Simulation summary

Task: estimate the DFT-PBEsol result for Ba4O3 (P-43m, no. 215) ((111) in-plane biaxial strain of +1.2%).
Answer: lowest optical phonon at the zone centre (negative if imaginary) 76.75 cm⁻¹